DFT results

rev-vdW-DF2 gives a two-dimensional crystal of monoclinic GeAs in No. 12 (layer count 1) an electron affinity of 4.0 eV.

r²SCAN+D3(BJ) predicts that a two-dimensional crystal of HfPtS4 in No. 10 (2-layer) (remark: doubtful: the cells may differ in a second way, such as a distortion that only some of them made, so their differences needn't come from the stated change) has an electron affinity of 5.2 eV.

HSE06@PBE gives the (100) facet of Zn3SeTe2 in No. 44 (4.2-Å-thick slab) an electron affinity of 2.7 eV.

DFT (PBE) predicts that the (100) surface of α-CdSO4 in Pmn21 (13.0 Å film) has an electron affinity of 4.5 eV.

DFT (PBEsol) predicts that the (100) surface of Ga3As2Sb in Imm2 (4.1 Å film) has an electron affinity of 3.8 eV.

HSE06@PBE gives a sheet of Ge2SeTe in P21/m (2 layers) an electron affinity of 3.3 eV.

PBE+D4 gives a two-dimensional crystal of InGaTe2 (remark: doubtful) an electron affinity of 3.8 eV.

r²SCAN+D3(BJ) gives the (11-20) facet of Al3PAs2 in No. 156 (5.9-Å-thick slab) an electron affinity of 5.1 eV.

r2SCAN meta-GGA predicts that the (11-20) facet of wurtzite SiGe (hydrogen-terminated film, 11.9 Å thick) has an electron affinity of 3.2 eV.

DFT (PBE) gives the (11-20) surface of AgCuCl2 in P3m1 (5.9 Å film) an electron affinity of 4.0 eV.

DFT (PBE) predicts that the (100) facet of HfO2 in No. 137 (10.8-Å-thick slab) has an electron affinity of 2.0 eV. As measured, HfO2 (phase not stated) has an electron affinity of 2.7 eV.

HSE06 hybrid DFT predicts that the (010) facet of CaMgSi in No. 62 (11.0-Å-thick slab) has an electron affinity of 3.0 eV.